formula  symmetry  case  theory  remark  result
(10-2)-oriented BiAsTe3 surface  P21/m, #11  Te-terminated, with BiTe, As and Te beneath  r²SCAN+rVV10  -  outward relaxation of surface Te atoms relative to the slab center 0.21 Å
monoclinic HfO2  P21/c  Mg on Hf's site next to Y on Hf's site  HSE  the host may rearrange around Mg_Hf–Y_Hf(+1); the host may rearrange around Mg_Hf(+1)  pairing energy for (Mg_Hf–Y_Hf)^• from Mg_Hf^• + Y_Hf^× (positive means attraction) 0.87 eV
CaMg2Ni9  R-3m  (10-11) surface, ending in half a plane of Ca over Ni  r²SCAN  -  surface energy γ 1.75 J/m2
LaY2TaO7  Cmcm  (001) surface, ending in 2 O over LaTa, from the bulk band edges  HSE  -  E_vac − E_VBM 6.44 eV